DFT results

r²SCAN+rVV10 with HSE06 band edges gives cubic Rb₂O(110) grown on orthorhombic Sb₂S₃(100) a band offset VBM(Rb₂O) − VBM(Sb₂S₃) of 0.974 eV and a band offset CBM(Rb₂O) − CBM(Sb₂S₃) of 1.94 eV.
r²SCAN+rVV10 predicts that an orthorhombic ScAlN₂(100) [wurtzite (11-20)]/tetragonal NiSi₃P₄(101) junction has a work of separation of 2.10 J/m2, a shortest nearest-neighbor distance across the interface of 1.72 Å and an interface dipole potential step ΔV of -2.93 eV.
HSE06 + SOC predicts that a Si₁₋ₓSnₓ (x = 0.0625)/Si₁₋ₓGeₓ (x = 0.15625) heterostructure, pseudomorphic on Si₀.₇₅Ge₀.₂₅(110) has a band offset CBM(Si₀.₈₄₃₇₅Ge₀.₁₅₆₂₅) − CBM(Si₀.₉₃₇₅Sn₀.₀₆₂₅) of 0.0591 eV, a band offset VBM(Si₀.₉₃₇₅Sn₀.₀₆₂₅) − VBM(Si₀.₈₄₃₇₅Ge₀.₁₅₆₂₅) of 0.0623 eV, a calculated Eg(Si₀.₉₃₇₅Sn₀.₀₆₂₅) of 0.932 eV and a calculated Eg(Si₀.₈₄₃₇₅Ge₀.₁₅₆₂₅) of 1.05 eV.
r²SCAN+rVV10 gives a TaN(101̄0) [P6̄2m]/cubic PbSe(100) junction, fit 2 a shortest nearest-neighbor distance across the interface of 2.48 Å.
r²SCAN+rVV10 predicts that a cubic Mo₃Si(100)/rhombohedral MgCN₂(011̄2) junction has a shortest nearest-neighbor distance across the interface of 2.31 Å and an interface dipole potential step ΔV of 1.65 eV.
r²SCAN+rVV10 with HSE06 band edges gives a cubic SrPd₂(100) contact to rhombohedral NaLuS₂(101̄4) (remark: this method failed a lab check: a barrier's change between two metals on one substrate) an n-type Schottky barrier height of 0.655 eV and a p-type Schottky barrier height of 2.59 eV.
r²SCAN+rVV10 with HSE06 band edges predicts that R-3m NaErS2(0001) on P63mc ZnO(0001)A (remark: 4f levels left out) has a band offset VBM(NaErS₂) − VBM(ZnO) of 0.289 eV and a band offset CBM(NaErS₂) − CBM(ZnO) of 0.905 eV.
r²SCAN+rVV10 with HSE06 band edges gives monolayer MoₓW₁₋ₓTe₂ (x = 0.5) stacked on monolayer In2Se3-oct (remark: unreliable, as it has next to no gap) a band offset CBM(Mo₀.₅W₀.₅Te₂) − CBM(In₂Se₃-oct) of 1.48 eV.
r2SCAN gives the (10-12) surface of Mn4FeGa3 [P-31m] a surface energy γ of 1.5 J/m2.
HSE06 + SOC gives a Si₀.₅₆₂₅Ge₀.₃₁₂₅Sn₀.₁₂₅/Ge heterostructure, pseudomorphic on Ge(001) a band offset VBM(Si₀.₅₆₂₅Ge₀.₃₁₂₅Sn₀.₁₂₅) − VBM(Ge) of -0.283 eV, a calculated Eg(Si₀.₅₆₂₅Ge₀.₃₁₂₅Sn₀.₁₂₅) of 0.767 eV and a calculated Eg(Ge) of 0.716 eV.
r²SCAN+rVV10 with HSE06 band edges predicts that tetragonal CuBSe₂(101) grown on cubic CaF₂(110) has a band offset VBM(CuBSe₂) − VBM(CaF₂) of 4.94 eV and a band offset CBM(CuBSe₂) − CBM(CaF₂) of -2.21 eV.
HSE06 + SOC gives a GaSb/In₀.₈₁₂₅Al₀.₁₈₇₅As₀.₅Sb₀.₅ heterostructure, pseudomorphic on GaSb(001) a band offset CBM(In₀.₈₁₂₅Al₀.₁₈₇₅As₀.₅Sb₀.₅) − CBM(GaSb) of -0.376 eV, a band offset VBM(GaSb) − VBM(In₀.₈₁₂₅Al₀.₁₈₇₅As₀.₅Sb₀.₅) of 0.220 eV, a calculated Eg(GaSb) of 0.589 eV and a calculated Eg(In₀.₈₁₂₅Al₀.₁₈₇₅As₀.₅Sb₀.₅) of 0.433 eV.
HSE06 + SOC gives In0.5625Al0.4375As/In0.625Ga0.375As on InP(001) a band offset CBM(In₀.₆₂₅Ga₀.₃₇₅As) − CBM(In₀.₅₆₂₅Al₀.₄₃₇₅As) of -0.512 eV, a band offset VBM(In₀.₅₆₂₅Al₀.₄₃₇₅As) − VBM(In₀.₆₂₅Ga₀.₃₇₅As) of -0.246 eV, a calculated Eg(In₀.₅₆₂₅Al₀.₄₃₇₅As) of 1.29 eV and a calculated Eg(In₀.₆₂₅Ga₀.₃₇₅As) of 0.536 eV.
r²SCAN+rVV10 gives a bcc V(100)/tetragonal Ta₂B(101) junction, fit 4 a work of separation of 5.33 J/m2, a shortest nearest-neighbor distance across the interface of 2.21 Å and a work function of V minus that of Ta₂B of 0.278 eV.
r²SCAN+rVV10 gives an ilmenite-type CaSnO₃(011̄2)/orthorhombic AlInN₂(100) [wurtzite (11-20)] junction, fit 2 a work of separation of 2.88 J/m2, a shortest nearest-neighbor distance across the interface of 1.80 Å and an interface dipole potential step ΔV of -1.92 eV.
r²SCAN+rVV10 predicts that a cubic CdS(100)/cubic GaAs(100) junction, fit 2 has a shortest nearest-neighbor distance across the interface of 2.40 Å and an interface dipole potential step ΔV of 0.781 eV.